First-principles data

* cubic perovskite TiSrO3: HSE06 enthalpy of formation -3.27 eV atom⁻¹ [observed: formation enthalpy -1684 kJ/mol, or -3.491 eV/atom (cubic)]